- Ag1 Ca1 (Cmcm), +1% (001) biaxial strain: r²SCAN maximum distance from Ag to its first-shell neighbors 3.258 angstrom, strain along the (001) plane normal -0.854 %
- AgCu4Al5 (C2/m), +3.6% uniaxial strain along [010]: r²SCAN maximum distance from Ag to its first-shell neighbors 2.711 angstrom, mean lateral strain ε_lat -1.041 %
- Ag1 In1 Sn1 (Cm), -1% (010) biaxial strain: GGA-PBE (remark: doubtful) maximum distance from Ag to its first-shell neighbors 3.130 angstrom
- Ag2 Cu1 Sn1 (Pmm2): GGA-PBE maximum distance from Ag to its first-shell neighbors 3.036 angstrom
- Ag1 Cu3 In2 (Amm2), +2.4% (001) biaxial strain: GGA-PBEsol maximum distance from Ag to its first-shell neighbors 3.325 angstrom, strain along the (001) plane normal -2.688 %
- AgIn4AuSn4 (C2), +2.4% biaxial strain in the (010) plane: GGA-PBEsol maximum distance from Ag to its first-shell neighbors 2.899 angstrom, strain along the (010) plane normal -4.428 %
- Ag12 Au1 In3 (Pmmm), -0.8% uniaxial strain parallel to [010]: r²SCAN maximum distance from Ag to its first-shell neighbors 2.975 angstrom, mean lateral strain ε_lat 0.283 %
- Mo5Ag2 (Fmmm), -0.75% biaxial strain in the (001) plane: r²SCAN maximum distance from Ag to its first-shell neighbors 3.243 angstrom, strain along the (001) plane normal 0.644 %
- Ag1 Mn1 O2 (Cmcm), +3% (001) biaxial strain: GGA-PBEsol maximum distance from Ag to its first-shell neighbors 2.064 angstrom, strain along the (001) plane normal -1.682 %